[HISS] monoclinic hafnium oxide, complex formed by an oxygen vacancy and a tungsten atom occupying a hafnium lattice site, O site type: 4 × Hf at mean 2.20 Å, spin polarization 1 μB at q = +1 and 2 μB at q = 0 (remark: such barriers missed their lab check, and real ones can be far lower): Eb,n (classical, CC diagram, q = +1 before capture) = 0.59 eV, ΔEb for e⁻ capture (Marcus), initial charge state +1 = 0.57 eV
[DD-r2SCAN] ordered Hf0.5Zr0.5O2 in Pc, strontium atom occupying a hafnium lattice site, M_tot = 2 μ_B at q = +2, M_tot = 1 μ_B at q = +1 (remark: the same atoms are lower as another defect; from an extrapolated curve; such barriers missed their lab check, and real ones can be far lower): Eb,n (classical, CC diagram, q = +2 before capture) = 2.38 eV